Simulation summary

When Sc2MoGa5 [I4mm] is calculated with PBEsol+DMFT, the largest lasting moment of a d shell in the paramagnet is 0.110 μB, the largest instantaneous moment of a d shell is 1.769 μB and the mass enhancement of the quasiparticles is 1.041.